Computed values

RPBE predicts that the (100) Al3P2As surface (Pmn2_1) (5.9 Å film) has a conduction band minimum below the vacuum level of 5.02 eV.

DFT-PBE gives the (11-20) Ga2NP surface (P3m1) (5.3 Å film) a conduction band minimum below the vacuum level of 4.44 eV.

HSE06@PBE predicts that a sheet of PtSe2 has a conduction band minimum below the vacuum level of 4.16 eV.

HSE06@PBE predicts that the (10-10) surface of SrCa2F6 (P-3m1) (10.2 Å film) has a conduction band minimum below the vacuum level of 1.20 eV.

hybrid DFT (HSE06) predicts that a (110)-oriented surface of dreyerite (bismuth vanadate) (5.2 Å film) has a conduction band minimum below the vacuum level of 4.17 eV.

WC gives the (11-20) AlGa3N4 surface (P3m1) (4.8 Å film) a conduction band minimum below the vacuum level of 4.21 eV.

PBE+D3(BJ) gives a nanosheet of WSSe (R3m) (4 layers) (remark: doubtful) a conduction band minimum below the vacuum level of 5.53 eV.

DFT (LDA) gives the (11-20) SnCdSeTe surface (R3m) (4.3 Å film) a conduction band minimum below the vacuum level of 3.92 eV.

PBE+D3(BJ) gives a nanosheet of yttrium bromide (C2/m) (3 layers) a conduction band minimum below the vacuum level of 3.60 eV.

HSE06@PBE gives the (001) cristobalite silica surface (P4_12_12) (10.3 Å film) a conduction band minimum below the vacuum level of 3.58 eV. In the lab, SiO2 (phase not stated) shows an electron affinity of 0.9 eV.

PBE0@PBE gives the (110) zinc-blende gallium nitride surface (F-43m) (6.4 Å film) a conduction band minimum below the vacuum level of 3.69 eV. Experimentally, GaN (P63mc) has an electron affinity of 4.1 eV (n-type).

DFT (r2SCAN) predicts that the (11-20) YKS2 surface (R-3m) (8.1 Å film) has a conduction band minimum below the vacuum level of 2.00 eV.

DFT (r2SCAN) gives the (110) zinc oxide surface (F-43m) (8.1 Å film) a conduction band minimum below the vacuum level of 4.46 eV. When ZnO (P63mc) is measured, the electron affinity is 4.35 eV (approximate).

MS2 predicts that the (110) Ga2PSb surface (Pmn2_1) (10.7 Å film) has a conduction band minimum below the vacuum level of 3.96 eV.

SCAN predicts that a nanosheet of GaIn5Te4Se2 has a conduction band minimum below the vacuum level of 3.78 eV.

DFT (LDA) predicts that the (10-10) surface of Pb2CdS2Se (P-3m1) (7.1 Å film) has a conduction band minimum below the vacuum level of 4.20 eV.

RPBE predicts that a nanosheet of Mo4Se5STe2 (remark: doubtful) has a conduction band minimum below the vacuum level of 3.68 eV.

DFT-PBE gives neutral Bi on the Sb site (Bi_Sb) in a sheet of BiSnSbTe4 (28-atom cell) a conduction band minimum below the vacuum level of 4.31 eV.

PBE+D3(BJ) gives the (001) lithium fluoride surface (4.0 Å film) a conduction band minimum below the vacuum level of 0.88 eV. When LiF (Fm-3m) is measured, the electron affinity is 1 eV (nanostructure, 15 nm nanocrystalline film on Si(001), not epitaxial, (e).

hybrid DFT (HSE06) gives the (11-20) Hg2CdSe3 surface (P3m1) (4.3 Å film) a conduction band minimum below the vacuum level of 3.77 eV.

PBE+D3(BJ) predicts that a nanosheet of antimony telluride (R-3m) (2 layers) has a conduction band minimum below the vacuum level of 4.25 eV.

DFT (LDA) predicts that the (010) surface of GaAl2P3 (Imm2) (11.7 Å film) has a conduction band minimum below the vacuum level of 4.55 eV.

DFT-PBE gives a sheet of Pb3Bi2Sb4Te12 a conduction band minimum below the vacuum level of 4.41 eV.

DFT (r2SCAN) predicts that the (11-20) alumina surface (R-3) (9.6 Å film) has a conduction band minimum below the vacuum level of 3.14 eV. In experiments on Al2O3 (phase not stated), the electron affinity is 1.35 eV.